| Formula | Space group | System | observed | Method | Result |
|---|---|---|---|---|---|
| CuAu-ordered GaAlN₂ | P4̄m2, tetragonal | temperature: 300, grain: 20 | - | Boltzmann equation in r2SCAN | r2SCAN BTE lattice thermal conductivity at 300 K, averaged over x, y and z 145.14 W/mK; lattice thermal conductivity along the least conductive direction at 300 K (BTE, r2SCAN) 118.52 W/mK; max-to-min anisotropy ratio of the phonon thermal conductivity at 300 K from r²SCAN BTE calculations 1.34; average phonon linewidth-to-frequency ratio at 300 K from the Boltzmann transport equation with r2SCAN 0.33 %; off-diagonal fraction κOD/κL at 300 K (BTE, r2SCAN) 0.04 %; r2SCAN orientationally averaged lattice thermal conductivity κ_lat for 20 nm grains at 300 K 18.2 W/mK |
| tenorite (CuO) | - | - | density = 6.45 g/cm³ (monoclinic, 293 K) | r2SCAN+U | ρ 6.22 g/cc; energy relative to competing phases 9 meV per atom |
| NaCl-type DySb | - | - | - | DFT (PBEsol) | electron-phonon resistivity at 300 K along the direction of highest conductivity 18.12 μΩ cm; ρ_max/ρ_min over crystal directions 1.00; phonon-limited electrical resistivity at 77 K from the Ziman formula 3.16 μΩ cm; phonon-limited (1/ρ)(dρ/dT) at T = 300 K 0.353 % per K; Drude transport lifetime τtr at T = 300 K 33.3 fs; Drude plasma frequency ωp from PBEsol 2.85 eV |
| cinnabar-type HgTe | - | temperature: 300, bands: hse06, carriers: holes, doping: 19 | - | AMSET without the carriers' screening of phonons (r2SCAN's bands fitted to HSE06's, with spin-orbit coupling) | Seebeck coefficient calculated with AMSET at 300 K and a hole concentration of 10¹⁹ cm⁻³ 371 μV K⁻¹; maximum p-type power factor at 300 K from AMSET 7.4 μW/(cm K²); p-type PF_max (AMSET, best axis, 300 K) 8.1 μW/(cm K²); ratio of the maximum p-type power factor along the best axis to the worst-axis power factor at the same carrier concentration (AMSET, 300 K) 1.4; peak p-type ZT at 300 K with an assumed lattice thermal conductivity 0.19 |